| compound | symmetry | case | functional | remark | result |
|---|---|---|---|---|---|
| Ag2CdBr2I2 | P1, triclinic | - | DFT-PBEsol | - | hole effective mass (harmonic mean over directions) 0.560 mₑ; Hill-averaged shear modulus G_H 5.25 GPa; aggregate Young's modulus Y (VRH) 14.02 GPa; Poisson's ratio ν_H in the Hill approximation 0.335; longitudinal sound velocity v_l (polycrystalline) 2.000 km/s |
| CsBrCl2 | P6_3/mmc, hexagonal | - | DFT-PBEsol | doubtful | hole effective mass (harmonic mean over directions) 2.118 mₑ |
| Li8SF6 | R-3 | - | DFT-PBEsol | doubtful | hole effective mass (harmonic mean over directions) 5.822 mₑ |
| Pb2CdS3 | I4/mmm | - | MVS | - | hole effective mass (harmonic mean over directions) 0.299 mₑ |
| LaSnSbO6 | P-31c, trigonal | - | DFT-PBEsol | doubtful | hole effective mass (harmonic mean over directions) 2.686 mₑ |
| NiCo2HfO6 | R3, rhombohedral | (0001) biaxial strain, ε = +2.4% | HISS | - | hole effective mass (harmonic mean over directions) 6.392 mₑ; maximum spin magnetic moment on a single atom 1.754 Bohr magnetons |
| Ag2InBS4 | I-4, tetragonal | - | WC | - | hole effective mass (harmonic mean over directions) 0.748 mₑ |
| Rb2GeBr2I2 | I4/mmm | - | vdW-DF2 | - | hole effective mass (harmonic mean over directions) 0.228 mₑ |
| Ga4Si3GeO14 | R-3m, rhombohedral | - | DFT-PBEsol | - | hole effective mass (harmonic mean over directions) 1.679 mₑ; median optical transition energy 9.527 eV |
| In3GaV4O16 | C2, monoclinic | - | LDA+U | - | hole effective mass (harmonic mean over directions) 1.286 mₑ |
| Si3CO8 | C2, monoclinic | - | vdW-DF2 | doubtful | hole effective mass (harmonic mean over directions) 5.062 mₑ |
| SrAl2SnO6 | P-3m1, trigonal | - | vdW-DF3-opt2 | doubtful | hole effective mass (harmonic mean over directions) 3.697 mₑ |
| chalcopyrite AgGaSe2 | I-42d | +0.75% shear strain between [110] and [001] | DFT (LDA) | doubtful: the gap is so narrow that the bands may be inverted | hole effective mass (harmonic mean over directions) 0.093 mₑ |
| CuFeBr2I2 | P1 | -1% biaxial strain in the (001) plane | DFT-r2SCAN | doubtful | hole effective mass (harmonic mean over directions) 1.725 mₑ |
| SiGeS4 | I-4, tetragonal | (100) biaxial strain, ε = -3% | DFT-HSE06 | doubtful | hole effective mass (harmonic mean over directions) 1.063 mₑ |
| Rb2MgIBr3 | Immm, orthorhombic | - | DFT-r2SCAN | - | hole effective mass (harmonic mean over directions) 1.059 mₑ |
| SrZnBiH | P3m1 | - | optPBE-vdW | - | hole effective mass (harmonic mean over directions) 0.052 mₑ |
| LiZn2ScO4 | Ama2, orthorhombic | - | DFT-PBEsol | doubtful | hole effective mass (harmonic mean over directions) 3.463 mₑ |
| tetragonal CsAuBr3 perovskite | I4/mmm | -0.8% biaxial strain in the (001) plane | DFT-r2SCAN | - | hole effective mass (harmonic mean over directions) 0.175 mₑ; elastic strain energy 0.719 meV per atom; mean in-plane stress (negative in compression) -0.360 GPa |
| tetragonal SrHfO3 | I4/mcm | +1.5% uniaxial strain along [110], other dimensions held | DFT (LDA) | doubtful | hole effective mass (harmonic mean over directions) 2.401 mₑ |
| In2Ge2O7 | Fd-3m, cubic | (111) biaxial strain, ε = -1.5% | DFT-r2SCAN | - | hole effective mass (harmonic mean over directions) 1.882 mₑ; elastic strain energy 5.339 meV per atom; mean in-plane stress (negative in compression) -5.150 GPa |
| Sr4SiGeO8 | Cmmm, orthorhombic | - | LAK | doubtful | hole effective mass (harmonic mean over directions) 1.464 mₑ |
| CsSnF3 | R3c, rhombohedral | - | LAK | - | hole effective mass (harmonic mean over directions) 1.259 mₑ |
| TiSiO4 | P21 | - | DFT-r2SCAN | doubtful | hole effective mass (harmonic mean over directions) 2.887 mₑ |